Simulation summary

When gaseous IrCp(thf) (name: (cyclopentadienyl)(tetrahydrofuran)iridium) is calculated with G0W0@ωB97X-D3(BJ)//ωB97X-D3(BJ) (remark: not checked against measurements; a ground state's spin is unsure), the E_B of occupied level 31 (numbered from the HOMO, degenerate levels grouped) is 32.7 eV.
When HCHO adsorbed on Rh(111) precovered with 3.0 CH2CHCH2 per nm² (1.01 nm² cell) is calculated with rev-vdW-DF2 (remark: this method missed its lab check on clean surfaces), the adsorption energy ΔE_ads (exothermic negative) is -1.12 eV and the change in E_ads with respect to the pristine surface (positive = less strongly bound) is 0.01 eV.